Computed values

Task: estimate the PET-OMat-S (machine-learned potential) result for Cu3NiSe2S2 (Cmm2).
Answer: bulk modulus K 29 GPa

Task: estimate the PBEsol result for CuAgCdPbSe2Te2 (P1).
Answer: formation energy per atom -0.17 eV per atom